Simulation summary

Compound & Case & Theory & Remark & Result \\
\hline
GaP (gallium phosphide) & N_i & r2SCAN & the spin is unsure; a lower state may be missing & no. of unpaired electrons for defect charge +1 0.0; no. of unpaired electrons for defect charge 0 1; no. of unpaired electrons for defect charge -1 0.0; N local moment for q = 0 (PAW sphere) 0.08 μB \\
clean Ru(0001) surface & reaction Ta(NMe2)5 → C10H29N5Ta* + H* (by C-H scission; Ta(NMe2)5 = pentakis(dimethylamido)tantalum) at a full inhibitor layer of acetic acid (bound by AcOH → C2H3O2* + ½ H2; 7.6 per nm²), less one molecule per cell,, 1.57 nm² cell, gas at 10 Pa & transition-state theory on rev-vdW-DF2//r²SCAN+rVV10 & not checked against measurements; with estimated vibrations & Arrhenius activation energy Ea with the adsorbed state as initial state, T = 250 °C 1.95 eV; log10 of the rate constant from the adsorbed state in s⁻¹ at 250 °C -9.2; log10 of the reaction probability per impingement at T = 250 °C -24.9 \\